Computed values

single Cu adatom at an A-type step on Cu(111) with 50% Ag in the edge row, at every other site by transition-state theory on RPBE with r²SCAN+rVV10's prefactor (remark: the same calculation in r2SCAN+rVV10 missed its lab check on barriers; the added element's arrangement is assumed; the prefactor is assumed, and may be tenfold off) → step-edge exchange rate per path for adatom descent at 25 °C 2.6e+07 s⁻¹, step-edge exchange rate per path for adatom descent at 100 °C 2.5e+08 s⁻¹, step-edge exchange rate per path for adatom descent at 250 °C 3.3e+09 s⁻¹, step-edge exchange rate per path for adatom descent at 400 °C 1.4e+10 s⁻¹
single Ir adatom at an A-type step on Ir(111) with 50% Si in the edge row, at every other site by transition-state theory on r²SCAN+rVV10 (remark: this method missed its lab check on barriers; the added element's arrangement is assumed; the prefactor is assumed, and may be tenfold off; only a scale, as the barrier is under 3 kT) → step-edge exchange rate per path for adatom descent at 25 °C 3.6e+11 s⁻¹, step-edge exchange rate per path for adatom descent at 100 °C 5.6e+11 s⁻¹, step-edge exchange rate per path for adatom descent at 250 °C 9.1e+11 s⁻¹, step-edge exchange rate per path for adatom descent at 400 °C 1.2e+12 s⁻¹
isolated Ru adatom at the A-type step (square microfacet) of Ru(0001), with every third edge site occupied by Ta by transition-state theory on PBEsol (remark: the same calculation in r2SCAN+rVV10 missed its lab check on barriers; the added element's arrangement is assumed; the prefactor is assumed, and may be tenfold off) → step-edge exchange rate per path for adatom descent at 25 °C 2600 s⁻¹, step-edge exchange rate per path for adatom descent at 100 °C 170000 s⁻¹, step-edge exchange rate per path for adatom descent at 250 °C 2.1e+07 s⁻¹, step-edge exchange rate per path for adatom descent at 400 °C 3.1e+08 s⁻¹
single Mo adatom at an Bi-substituted close-packed step of Mo(110), with every second edge atom replaced by Bi by transition-state theory on r²SCAN+rVV10 (remark: this method missed its lab check on barriers; the adatom is metastable, as it's lower once it enters or rearranges the surface; the slab's magnetism may be an artefact; the added element's arrangement is assumed; the prefactor is assumed, and may be tenfold off) → step-edge exchange rate per path for adatom descent at 25 °C 180000 s⁻¹, step-edge exchange rate per path for adatom descent at 100 °C 4.8e+06 s⁻¹, step-edge exchange rate per path for adatom descent at 250 °C 1.9e+08 s⁻¹, step-edge exchange rate per path for adatom descent at 400 °C 1.5e+09 s⁻¹
a single Rh adatom at an A step (with a square microfacet), with Ta in every second site of its edge, of Rh(111) by transition-state theory on r²SCAN+rVV10 with PBEsol's prefactor (remark: this method missed its lab check on barriers; the slab's magnetism may be an artefact; the added element's arrangement is assumed; the prefactor is assumed, and may be tenfold off) → step-edge exchange rate per path for adatom descent at 25 °C 100000 s⁻¹, step-edge exchange rate per path for adatom descent at 100 °C 3e+06 s⁻¹, step-edge exchange rate per path for adatom descent at 250 °C 1.5e+08 s⁻¹, step-edge exchange rate per path for adatom descent at 400 °C 1.2e+09 s⁻¹
a single Cu adatom at a B step (with a triangular microfacet) of Al(111) by transition-state theory on PBEsol with r²SCAN+rVV10's prefactor (remark: the same calculation in r2SCAN+rVV10 missed its lab check on barriers; the prefactor is assumed, and may be tenfold off; only a scale, as the barrier is under 3 kT) → step-edge exchange rate per path for adatom descent at 25 °C 2.1e+12 s⁻¹, step-edge exchange rate per path for adatom descent at 100 °C 2.2e+12 s⁻¹, step-edge exchange rate per path for adatom descent at 250 °C 2.3e+12 s⁻¹, step-edge exchange rate per path for adatom descent at 400 °C 2.4e+12 s⁻¹